First-principles data

As2Se2S [P21] was studied in r2SCAN+rVV10, where its magnetic moment equals 0.00 μB/atom.